Formula	Case	Functional	Remark	Result
HfO$_2$ (polar orthorhombic Pca2₁) doped with Er on 6.25% of the cation sublattice and charge-balanced by vacancies on 1.56% of O sites	(001) film, ε$_{xx}$ = ε$_{yy}$ = 0%, single SQS cell (Hf$_{30}$Er$_2$O$_{63}$)	HSE06 on r²SCAN+rVV10 geometries	not checked against measurements; 4f levels left out	calculated electronic band gap (counting any defect levels) 4.93 eV
tetragonal P42/nmc HfO$_2$ with Y substituting 6.25% of the cation sites and charge-compensating vacancies on 1.56% of the O sites	ε$_{xx}$ = ε$_{yy}$ = 0% referred to the polar phase's (001) plane, this phase's own lowest-energy orientation, one SQS realization, Hf$_{30}$Y$_2$O$_{63}$	HSE06 on r²SCAN+rVV10 geometries	not checked against measurements; the tetragonal cell is distorted, and is tetragonal only on average	calculated electronic band gap (counting any defect levels) 6.08 eV
anatase TiO2 with 1 Er for Ti and 1 Ta for Ti in 16 formula units	lowest arrangement found, stress-free, space group P1	DD-PBE0 on r²SCAN+rVV10 geometries	not checked against measurements; 4f levels left out	calculated electronic band gap 3.56 eV
t-phase Hf$_{0.75}$Zr$_{0.25}$O$_2$ (space group P42/nmc) with 3.12 cation% Ge	zero pressure, one Hf$_{23}$Zr$_8$GeO$_{64}$ SQS	HSE06 on r²SCAN+rVV10 geometries	not checked against measurements	calculated electronic band gap (counting any defect levels) 6.08 eV
perovskite SrTiO$_3$:Bi,Na (1 Bi_Sr + 1 Na_Sr per 8 f.u.)	lowest in energy of the arrangements tried, cell shape and volume relaxed, space group P1	DD-PBE0 on r²SCAN+rVV10 geometries	not checked against measurements; functionals give different space groups	calculated electronic band gap 3.50 eV
(111)-oriented SrZrO$_3$/BaZrO$_3$ perovskite superlattice	m = 3 and n = 1 cation layers, stress σ = 0, P21	HSE06 on r²SCAN+rVV10 geometries	not checked against measurements	calculated electronic band gap 5.23 eV
antipolar orthorhombic Pbca Hf$_{0.5}$Zr$_{0.5}$O$_2$ with cation fractions of 12.5% lanthanum and 6.25% molybdenum	zero pressure, one Hf$_{13}$Zr$_{13}$La$_4$Mo$_2$O$_{64}$ SQS	HSE06 on r²SCAN+rVV10 geometries	not checked against measurements	calculated electronic band gap (counting any defect levels) 3.04 eV
perovskite (BaTiO$_3$)_8 cell with 1 H inserted interstitially and Ga occupying 1 of the Ti positions	lowest in energy of the arrangements tried, cell shape and volume relaxed, space group P1	HSE06 on r²SCAN+rVV10 geometries	not checked against measurements	calculated electronic band gap 3.65 eV
m-phase Hf$_{0.5}$Zr$_{0.5}$O$_2$ (P21/c) with a tin content of 6.25% of all cations	ε$_{xx}$ = ε$_{yy}$ = -2% referred to the polar phase's (111) plane, this phase's own lowest-energy orientation, one SQS realization, Hf$_{15}$Zr$_{15}$Sn$_2$O$_{64}$	GGA-PBEsol	not checked against measurements; the monoclinic phase is strongly distorted	calculated electronic band gap (counting any defect levels) 3.97 eV
Hf$_{0.75}$Zr$_{0.25}$O$_2$ (polar orthorhombic Pca2₁) doped with Ba on 6.25% of the cation sublattice and charge-balanced by vacancies on 3.12% of O sites	unstressed, one Hf$_{23}$Zr$_7$Ba$_2$O$_{62}$ SQS, uniform polarization inversion, SA-type oxygen displacement across the cation planes, Pbcm structure on the path	HSE06 on r²SCAN+rVV10 geometries	-	calculated electronic band gap (at the transition state) 5.12 eV
polar orthorhombic (Pca21) Hf0.25Zr0.75O2 with La on 12.5% of the cation sites and compensating vacancies on 3.12% of the O sites	stress-free, one quasi-random Zr21Hf7La4O62 cell	r²SCAN	not checked against measurements; the polar phase is strongly distorted	calculated electronic band gap (counting any defect levels) 4.09 eV
Zn/Mo co-substituted wurtzite GaN with cation-site fractions of 25% Zn and 8.33% Mo	zero pressure, one Ga$_{32}$Zn$_{12}$Mo$_4$N$_{48}$ SQS	HSE06 on r²SCAN+rVV10 geometries	this method missed its lab check; an electronic state is unsure; a structure has almost no gap, so the k-mesh may be too coarse	calculated electronic band gap (counting any defect levels) 0.68 eV
bilayer of GaSe-type In2SSe (S-In-In-Se from the bottom) in AbbA BccB stacking	stacking listed bottom to top, anions in uppercase	HSE06 on r²SCAN+rVV10 geometries	not checked against measurements	calculated electronic band gap 2.04 eV
rs-Zn$_{0.67}$Mg$_{0.33}$O with 4.17 cation% Ca	zero pressure, one Zn$_{30}$Mg$_{16}$Ca$_2$O$_{48}$ SQS	HSE06 on r²SCAN+rVV10 geometries	this method missed its lab check	calculated electronic band gap (counting any defect levels) 3.58 eV
tetragonal polymorph of ZrO$_2$ (P42/nmc) with 6.25% of its cations replaced by Al, one cation plane normal to the polar phase's b axis being filled before the adjacent one is started, and 1.56% of its O sites left vacant to balance the charge	Zr$_{30}$Al$_2$O$_{63}$ supercell, cell shape and volume relaxed to zero stress	HSE06 on r²SCAN+rVV10 geometries	not checked against measurements	calculated electronic band gap (counting any defect levels) 5.60 eV
polar orthorhombic (Pca21) ZrO2 with Sn on 6.25% of the cation sites	(111) film at -2% biaxial strain, one quasi-random Zr30Sn2O64 cell, uniform polarization reversal with the polar and spacer layers swapping roles	HSE06 on r²SCAN+rVV10 geometries	-	calculated electronic band gap (at the transition state) 5.44 eV
nonpolar orthorhombic Pbcn polymorph of HfO$_2$ at an Eu cation fraction of 6.25% and a compensating O-vacancy site fraction of 1.56%	zero pressure, one Hf$_{30}$Eu$_2$O$_{63}$ SQS	HSE06 on r²SCAN+rVV10 geometries	not checked against measurements; 4f levels left out	calculated electronic band gap (counting any defect levels) 4.96 eV
(001)-oriented SrTiO$_3$/CaTiO$_3$ perovskite superlattice	1 and 3 cation planes in turn, stress-free, space group Pmc21	DD-PBE0 on r²SCAN+rVV10 geometries	not checked against measurements	calculated electronic band gap 3.85 eV
strontium and tungsten co-doped o-HfO$_2$ (Pbcn), dopant contents 3.12% Sr and 3.12% W of cation sites	zero pressure, one Hf$_{30}$SrWO$_{64}$ SQS	HSE06 on r²SCAN+rVV10 geometries	not checked against measurements	calculated electronic band gap (counting any defect levels) 4.48 eV
polar Pca2₁ HfO$_2$ with cation-site fractions of 6.25% Y and 6.25% V	zero pressure, one Hf$_{28}$Y$_2$V$_2$O$_{64}$ SQS	HSE	not checked against measurements	calculated electronic band gap (counting any defect levels) 3.52 eV
antipolar orthorhombic (Pbca) HfO2 with N on 3.12% of the anion sites and compensating vacancies on 1.56% of the O sites	clamped to the polar phase's (001) plane at -2% biaxial strain, in its own lowest orientation, Hf32O61N2 cell	r²SCAN+rVV10	not checked against measurements	calculated electronic band gap (counting any defect levels) 3.74 eV
Ca/Ge co-substituted wurtzite GaN with cation-site fractions of 4.17% Ca and 4.17% Ge	zero pressure, one Ga$_{44}$Ca$_2$Ge$_2$N$_{48}$ SQS	HSE06 on r²SCAN+rVV10 geometries	this method missed its lab check	calculated electronic band gap (counting any defect levels) 3.10 eV
wurtzite ZnO with lanthanum substituted on 12.5% of cation sites and a compensating cation-vacancy concentration of 6.25% of cation sites	stress-free, single Zn$_{39}$La$_6$O$_{48}$ special quasirandom structure, lowest-barrier path found without constraints for polarization reversal in 48 formula units	HSE06 on r²SCAN+rVV10 geometries	-	calculated electronic band gap (at the transition state) 2.70 eV
layered hexagonal (held flat) Al0.75Sc0.25N with O on 6.25% of the anion sites and compensating vacancies on 2.08% of the cation sites	clamped to the wurtzite phase's (0001) plane at +1% biaxial strain, one quasi-random Al35Sc12N45O3 cell	HSE06 on r²SCAN+rVV10 geometries	this method missed its lab check	calculated electronic band gap (counting any defect levels) 3.10 eV
wurtzite Al0.67Sc0.33N with Zn on 2.08% of the cation sites and O on 2.08% of the anion sites	stress-free, one quasi-random Al31Sc16ZnN47O cell, uniform polarization reversal through the layered hexagonal structure	HSE06 on r²SCAN+rVV10 geometries	-	calculated electronic band gap (at the transition state) 2.90 eV
SrZrO$_3$ (perovskite, 8 f.u. cell, 1 Zn in place of Zr, 2 La in place of Sr)	lowest in energy of the arrangements tried, cell shape and volume relaxed, space group P1	LDA	not checked against measurements	calculated electronic band gap 2.89 eV
HfO$_2$ (polar orthorhombic Pca2₁) doped with La on 6.25% of the cation sublattice and charge-balanced by vacancies on 1.56% of O sites	(001) film, ε$_{xx}$ = ε$_{yy}$ = 0%, single SQS cell (Hf$_{30}$La$_2$O$_{63}$)	r²SCAN+rVV10	not checked against measurements	calculated electronic band gap (counting any defect levels) 3.98 eV
polar orthorhombic (Pca21) Hf0.5Zr0.5O2 with Y on 6.25% of the cation sites and Ta on 6.25% of the cation sites	(001) film at -2% biaxial strain, one quasi-random Hf14Zr14Y2Ta2O64 cell, uniform polarization reversal with the polar and spacer layers swapping roles	HSE06 on r²SCAN+rVV10 geometries	-	calculated electronic band gap (at the transition state) 5.46 eV
rock salt Zn0.67Mg0.33O with Sr on 4.17% of the cation sites	stress-free, one quasi-random Zn30Mg16Sr2O48 cell	HSE06 on r²SCAN+rVV10 geometries	this method missed its lab check	calculated electronic band gap (counting any defect levels) 3.47 eV
zinc-blende-type AlN alloyed with Nd at a cation fraction of 4.17%	zero pressure, one Al$_{46}$Nd$_2$N$_{48}$ SQS	GGA-PBEsol	the same calculation in HSE06 missed its lab check; 4f levels left out	calculated electronic band gap (counting any defect levels) 2.87 eV